Simulation summary

| compound | system | method | remark | result |
|---|---|---|---|---|
| amorphous InGaZnO₄ cooled from the melt at 270 K/ps | O atom (bonded to 1 Ga and 2 Zn; 3.32 Å from the defect) at interstitial H (charge -1; as H on metal; nearest metals Zn at 1.6 Å, Zn at 1.8 Å, In at 2.7 Å, Zn at 3.2 Å and Zn at 3.6 Å) | LAK on r2SCAN geometries | such values missed their lab check; a learned potential made the glass; the structure isn't a minimum in HSE06; usually not the lowest form at this charge | oxygen-17 quadrupolar coupling C_Q 4.71 MHz |
| amorphous indium gallium zinc oxide with an atomic ratio of In:Ga:Zn = 10:1:1 | O atom (bonded to 4 In at 2.15 to 2.42 Å), melt-quench model no. 1, without defects | HSE06 on r2SCAN geometries | such values missed their lab check; a learned potential made the glass | oxygen-17 quadrupolar coupling C_Q -3.60 MHz |
| amorphous indium gallium zinc oxide with an atomic ratio of In:Ga:Zn = 5:1:3 | O atom (bonded to 3 In and 1 Zn; 3.49 Å from the defect) at an O vacancy (charge +2; the missing O was bonded to 2 In and 1 Zn; nearest metals Zn at 2.2 Å, In at 2.3 Å, In at 2.7 Å, Zn at 3.2 Å and In at 3.3 Å) | r2SCAN meta-GGA | such values missed their lab check; a learned potential made the glass | oxygen-17 quadrupolar coupling C_Q -1.17 MHz; quadrupolar asymmetry parameter ηQ 0.65 |
| amorphous In-Ga-Zn oxide (In:Ga:Zn = 4:2:3) | O atom (bonded to 1 In and 2 Ga at 1.85 to 2.08 Å), defect-free, quenched sample 1 | HSE06 on r2SCAN geometries | such values missed their lab check; a learned potential made the glass | oxygen-17 quadrupolar coupling C_Q 5.84 MHz |
| amorphous indium gallium zinc oxide with an atomic ratio of In:Ga:Zn = 2:1:2 | O atom (bonded to 2 In and 1 Zn; 3.54 Å from the defect) at interstitial H (charge -1; as H on metal; nearest metals Zn at 1.8 Å, In at 1.8 Å, Zn at 3.0 Å, Ga at 3.0 Å and In at 3.0 Å) | LAK on r2SCAN geometries | such values missed their lab check; a learned potential made the glass; usually not the lowest form at this charge; includes a lasting rearrangement of the glass | oxygen-17 quadrupolar coupling C_Q 5.47 MHz |
| amorphous InGaO_x (In/Ga = 3/1) | O atom (bonded to 2 In and 1 Ga at 1.89 to 2.19 Å), melt-quench model no. 4, without defects | LAK on r2SCAN geometries | such values missed their lab check; a learned potential made the glass | oxygen-17 quadrupolar coupling C_Q 2.41 MHz |
| amorphous indium gallium zinc oxide with an atomic ratio of In:Ga:Zn = 4:1:1 | O atom (bonded to 3 In and 1 Zn; to 2 In and 1 Zn without the defect; 3.24 Å from the defect) at interstitial H (charge +1; as a hydroxyl; nearest metals Zn at 2.3 Å, In at 2.6 Å, Ga at 2.7 Å, In at 2.7 Å and In at 2.9 Å) | r2SCAN meta-GGA | such values missed their lab check; a learned potential made the glass; includes a lasting rearrangement of the glass | oxygen-17 quadrupolar coupling C_Q 1.50 MHz; quadrupolar asymmetry parameter ηQ 0.49 |
| amorphous indium gallium zinc oxide with an atomic ratio of In:Ga:Zn = 2:2:1 | O atom (bonded to 2 In, 1 Ga and 1 Zn; to 1 In, 1 Ga and 1 Zn without the defect; 3.71 Å from the defect) at interstitial H (charge +1; as a hydroxyl; nearest metals Ga at 2.2 Å, Ga at 2.5 Å, Ga at 2.7 Å, In at 2.8 Å and Ga at 3.3 Å) | r2SCAN meta-GGA | such values missed their lab check; a learned potential made the glass | oxygen-17 quadrupolar coupling C_Q -2.84 MHz; quadrupolar asymmetry parameter ηQ 0.55 |